DFT results

- B5 Ru3 Sr2 [C2, No. 5]: r2SCAN meta-GGA number of electrons in occupied 4d states per Ru atom 7.3, normalized first moment of the occupied Ru 4d projected density of states about E_F -3.14 eV, number of electrons in occupied 2p states per B atom 2.5, normalized first moment of the occupied B 2p projected density of states about E_F -3.94 eV
- Cu1 Pd1 Sc1 Zr1 [F-43m, No. 216]: r2SCAN meta-GGA number of electrons in occupied 3d states per Cu atom 9.7, normalized first moment of the occupied Cu 3d projected density of states about E_F -3.34 eV
- BaFeAl4 [Pmma]: r2SCAN meta-GGA number of electrons in occupied 5p states per Ba atom 5.9, normalized first moment of the occupied Ba 5p projected density of states about E_F -13.66 eV, number of electrons in occupied 3d states per Fe atom 7.0, normalized first moment of the occupied Fe 3d projected density of states about E_F -2.19 eV, number of electrons in occupied 3p states per Al atom 2.3, normalized first moment of the occupied Al 3p projected density of states about E_F -3.09 eV
- Ba1 Co1 Ho2 O5 [Pnma, No. 62]: r2SCAN+U number of electrons in occupied 5p states per Ba atom 5.9, VBM-referenced center of mass of the occupied Ba 5p partial DOS -11.58 eV, number of electrons in occupied 5d states per Ho atom 1.3, VBM-referenced center of mass of the occupied Ho 5d partial DOS -3.18 eV, number of electrons in occupied 3d states per Co atom 7.2, VBM-referenced center of mass of the occupied Co 3d partial DOS -2.91 eV